Computed values

Compound & Symmetry & Method & Energy difference ΔE (non-polar reference minus polar structure) [meV atom⁻¹] \\
\hline
BaSi2As2 & P42mc & r²SCAN+rVV10 & 121 \\
Tb(HCO2)3 & R3m & r2SCAN & 1081 \\
Mg(IO3)2 & P2_1 & r2SCAN & 261 \\
W3Se2S4 & P3m1 & r²SCAN+rVV10 & 85.1 \\
Ba2InAsSe5 & Cmc2_1 & r²SCAN+rVV10 & 87.1 \\
Sr2MgSb2 & Cmc2_1 & r²SCAN+rVV10 & 57.6 \\
wurtz-stannite Ag2CdGeS4 & - & r2SCAN & 190 \\
Y3CuSiS7 & P63 & r2SCAN & 326 \\
wurtzite GaSb & - & r²SCAN+rVV10 & 317 \\
Ag2MgGeS4 & Pmn2_1 & r2SCAN & 172 \\
SrAlGeH & P3m1 & r2SCAN & 77.8 \\
BaSr3Bi4O12 & P1 & r2SCAN & 55.1 \\